First-principles data

| Formula | Space group | Theory | Heat of formation [eV per atom] |
|---|---|---|---|
| LuLiSe2 | P4/mmm | HSE06 | -1.75 |